According to r2SCAN molecular dynamics, the recoil ejection of Hf from the surface of monoclinic HfO2(001) after amination, with bridging NH2 (3.8 per nm²) and bridging OH (3.8 per nm²) (kick along the outward normal to the Hf atom, which has 5 Hf-O and 1 Hf-N bonds to the surface and lies 2.15 Å below the highest atom, 1.06 nm² cell at 0 K, one trajectory after a recoil of 12.29 eV, the departing fragment being the kicked atoms with any ligands that hung on them, less any that have broken away) (remark: may be off, as the trajectory didn't conserve energy well) has a kinetic energy of the departing fragment along the normal (at 206.8 fs) of 0.81 eV, a kinetic energy of the departing fragment along the normal (at 260.8 fs) of 0.71 eV, a kinetic energy of the departing fragment along the normal (at 325.3 fs) of 0.55 eV, a kinetic energy of the departing fragment along the normal (at 394.3 fs) of 0.68 eV, a kinetic energy of the departing fragment along the normal (at 454.3 fs) of 0.56 eV and a kinetic energy of the departing fragment along the normal (at 515.8 fs) of 0.64 eV. According to HSE06-D3(BJ)//r2SCAN+rVV10, a neutral B atom on Ga's site in bare GaAs(110) surface (1.35 nm² surface cell) (remark: r2SCAN+rVV10 missed its lab check) has a segregation energy from the sixth atomic layer to the top atomic layer (negative if favourable) of -0.08 eV, a segregation energy from the sixth atomic layer to the second atomic layer (negative if favourable) of -0.13 eV, a segregation energy from the sixth atomic layer to the third atomic layer (negative if favourable) of -0.06 eV and a segregation energy from the sixth atomic layer to the fourth atomic layer (negative if favourable) of -0.03 eV. At the HSE06 level, a missing nitrogen atom with 2 added fluorine atoms near the Al0.25Ga0.75N(0001)/Al2O3 interface (interface 1 (Al2O3 on Ga-polar Al0.25Ga0.75N(0001)), 1.5 Å into the Al0.25Ga0.75N) (remark: one site in one model; includes a wider rearrangement of the stack; this method missed its lab check) shows a transition level above valence band of Al0.25Ga0.75N (+1/-1) of 3.03 eV. According to ωB97M-V/SMD//B3LYP-D4, the fifth transition state in the aqueous cleavage of the Si-N bond of Si(NH2)F2-N(SiH3)2 (a cluster model of silicon nitride) by HO2⁻ (keeping its O-O bond) (3 further explicit waters, etchant at 1 mol/L, associative path; at this point: H transfer) has a Si-N Wiberg bond order (bond to the leaving group) of 0.47, an intrinsic atomic orbital charge on the central Si of 1.84 e and an intrinsic atomic orbital charge on the leaving N of -1.16 e. At the r2SCAN+rVV10//rev-vdW-DF2 level, the reaction Cu(hfac)(vtms)(g) + Al(CH3)3(g) → Cu(s) + Al(hfac)(CH3)2(g) + vtms(g) + CH3(g) (hfac: hexafluoroacetylacetonate, vtms: vinyltrimethylsilane, SiC5H12) (remark: this method missed its lab check, putting depositions too far uphill) shows an electronic reaction energy of -0.43 eV, a reaction free energy with each gas at 1 bar (200 °C) of -1.22 eV, a reaction free energy with each gas at 1 bar (300 °C) of -1.36 eV and a reaction free energy with each gas at 1 bar (400 °C) of -1.51 eV. At the r2SCAN level, an In atom (bonded to 6 O; to 5 O without the defect; 3.66 Å from the defect) at an O vacancy (charge +2; the missing O was bonded to 3 In and 1 Ga; nearest metals In at 2.3 Å, Ga at 2.4 Å, In at 2.5 Å, In at 3.2 Å and Ga at 3.5 Å) in amorphous indium-gallium oxide (2:1 In:Ga) (remark: such values missed their lab check, which had only other elements; a learned potential made the glass) shows a quadrupole coupling C_Q of ¹¹⁵In of 172 MHz and a field-gradient asymmetry η of 0.46. According to HSE06 on r2SCAN geometries, an O atom (bonded to 4 In; 2.90 Å from the defect) at interstitial H (charge -1; as a hydroxyl; nearest metals In at 2.6 Å, In at 2.7 Å, In at 2.7 Å, In at 2.7 Å and In at 2.9 Å) in amorphous form of In2O3 (remark: such values missed their lab check; a learned potential made the glass; it may ionize in a larger cell; metals trap two of the electrons, and in HSE06 such forms are almost never as stable as charge +1; the sign means little, as η is near 1) has a quadrupole coupling C_Q of ¹⁷O of -2.24 MHz. According to r2SCAN ΔSCF on r2SCAN+rVV10 geometries, an F atom (bonded to Cl) of intact adsorbed ClF3 on hydroxylated m-ZrO2(-111) slab with 4.5 bridge-bonded OH per nm² of surface (areal coverage of 0.75 per square nanometer) (remark: not checked against measurements; at best metastable, as a reacted form is lower) has an initial-state part of the F 1s shift (relative to F bonded to Cl in gaseous ClF3, 1.61 Å from its heavy neighbour) of -3.64 eV. According to r2SCAN+rVV10, Pca2₁ ZrO2:N (3.12% anion-site substitution, 1.56% of O sites vacant for charge compensation) (lattice-matched to the (111) plane of the polar phase at +2% biaxial strain, in its own lowest-energy orientation, Zr32O61N2 supercell) has a mean Bader charge of Zr of 2.67 e, a mean Bader charge of O of -1.35 e and a mean Bader charge of N of -1.69 e. At the ωB97M-V/C-PCM//B3LYP-D4 level, the aqueous cleavage of the Si-O bond of Si-OH at a corner of the cube Si8O12, whose other corners bear H (a cluster model of SiO2) by OH⁻ (3 additional explicit H₂O, etchant at 1 mol L⁻¹, associative reaction path) (remark: this method missed its lab check) shows a Gibbs energy barrier at 25 °C (largest rise from the reactants or any minimum reached first) of 64.0 kJ/mol and a log10 of the Eyring rate per bond in s⁻¹ (25 °C, 1 mol/L of etchant) of 1.6. At the r2SCAN+rVV10 level, the reaction CoCp2 → Co(C5H5)* + C5H5* (dissociative adsorption) on bare Al(111) (1.10 nm² cell) (remark: this method missed its lab check on barriers; a higher saddle may lie on the way; the saddle covers only a later part of the step) shows an activation barrier (from the adsorbed state) of 0.98 eV and a transition-state energy (relative to the separated reactants) of 0.24 eV. According to r2SCAN, diffusion of interstitial N in cubic CaF2 in Fm-3m, cubic (path: the lowest for long-range travel, charge +1) (remark: the supercell may bias an open shell's anisotropy; not checked against measurements) has a slope of the migration barrier with tensile biaxial strain in the (001) plane of 5 meV/%, a slope of the migration barrier with tensile strain under uniaxial stress along [110] (minimum over orientations) of -20 meV/% and a slope of the migration barrier with tensile strain under uniaxial stress along [110] (maximum over orientations) of 23 meV/%. According to harmonic transition-state theory on rev-vdW-DF2, the splitting of surface-bound SiCl4 into adsorbed SiCl3 and one chlorine adatom on the silicon-terminated (112) face of tetragonal MoSi2 precovered with 14.5 fluorine atoms per square nanometer (surface cell area 1.24 nm²) (remark: this method missed its lab check on clean surfaces' barriers; the layer has a lower arrangement that the search missed; the saddle has no imaginary mode on a rigid slab; the surface itself rearranges; may include a further rebuilding of the surface; the saddle is mainly another motion than the bond's breaking; may be too fast, as any rise to the separated fragments isn't counted) has a log10 of the reaction probability per collision from the gas (300 °C, if the layer doesn't block it) of -29.3. At the LAK on r2SCAN geometries level, an In atom (bonded to 7 O; 3.93 Å from the defect) at an O vacancy (charge 0; the missing O was bonded to 3 In and 1 Zn; nearest metals In at 1.8 Å, Zn at 2.1 Å, In at 2.3 Å, In at 2.3 Å and Ga at 3.3 Å) in a-In–Ga–Zn–O with cation ratio In:Ga:Zn = 2:1:1 (remark: such values missed their lab check, which had only other elements; a learned potential made the glass; the sign means little, as η is near 1) shows a quadrupole coupling C_Q of ¹¹⁵In of 241 MHz. At the rev-vdW-DF2 level, the band of the in-plane vibration of H bonded to three Mo (mixed with the up-and-down vibration of H bonded to three Mo; the 3rd highest in wavenumber of 3 such; 2 modes per cell) at the reacting site before the step SiH2* → SiH* + H* (earlier: SiH4 dissociates at its bond to H, then the fragment gives H to the face) on Mo(110) (clean) (cell area 1.1 nm²) (remark: such values missed their lab check in r2SCAN+rVV10) shows a harmonic wavenumber (intensity-weighted mean) of 762 cm-1. According to r2SCAN, a Zn atom (bonded to 4 O; 3.95 Å from the defect) at an O vacancy holding one H (charge +1; as H on metal; the missing O was bonded to 4 Zn; nearest metals Zn at 1.9 Å, Zn at 2.0 Å, Zn at 2.1 Å, Zn at 3.1 Å and Zn at 3.1 Å) in amorphous indium-zinc oxide (1:5 In:Zn) (remark: not checked against measurements; a learned potential made the glass; without the cell's charged background, about 0.2 eV higher per unit of positive charge; with the core hole its sign may differ) has an initial-state Zn 1s binding-energy shift (relative to its element's mean in the defect-free film) of 0.24 eV and an initial-state Zn 1s binding-energy shift (relative to the same atom without the defect) of -0.04 eV.